Computed values

With r2SCAN-L, we obtain for FrPtClF5 [Cm] (remark: doubtful: the cell and its end members may not have kept one structure) a mixing energy relative to FrPtF6 and FrPtCl6 in the R-3m structure of -8.542 meV per atom.